Calculated properties

Compound & Case & Functional & Remark & Result \\
\hline
2H-MoTe$_{2}$ (space group P63/mmc) with Hf replacing 4.17% of the Mo atoms (5.4×10²⁰ cm⁻³) & no SOC, bulk layered, periodic neutral dopants at the undoped r2SCAN+rVV10 lattice constants, mm2 site & LAK on r2SCAN+rVV10 geometries & not checked against measurements; another form is close in energy, and other methods may prefer it & calculated average energy above E$_{v}$ of the dopant-induced gap band in the minority-spin channel 0.23 eV; calculated onset of the impurity band in the gap (minority spin, VBM set to zero) 0.19 eV; calculated top of the minority-spin in-gap impurity band relative to the VBM 0.30 eV; occupancy of the minority-spin in-gap impurity band 0.0 %; degree of localisation on Hf of the minority-spin impurity band in the gap 8 %; contribution of the atoms neighboring Hf to the minority-spin in-gap impurity band 7 % \\
AlSb (F-43m) with Si replacing 1.56% of the Al atoms (2.7×10²⁰ cm⁻³) & regular array of uncharged dopant atoms, r2SCAN+rVV10-optimized cell of the undoped host, spin-orbit effects omitted & TASK on r2SCAN geometries & not checked against measurements & calculated average energy above E$_{v}$ of the dopant-induced gap band in the minority-spin channel 2.03 eV; calculated onset of the impurity band in the gap (minority spin, VBM set to zero) 1.78 eV; calculated top of the minority-spin in-gap impurity band relative to the VBM 2.11 eV; occupancy of the minority-spin in-gap impurity band 9 %; degree of localisation on Si of the minority-spin impurity band in the gap 18 %; contribution of the atoms neighboring Si to the minority-spin in-gap impurity band 41 % \\